* YSc2In2N5 (Cm, #8), (001) biaxial strain, ε = +4.5%: r²SCAN+D3(BJ) calculated Eg^dir 1.737 eV
* Na2LiBi (P63/mmc), on the lattice of Na2LiSb: HSE calculated Eg^dir 0.605 eV
* Be2Si2P3Bi (C2, #5): HSEsol calculated Eg^dir 1.203 eV
* CdZn2SSe2 (Cm): HSE calculated Eg^dir 2.125 eV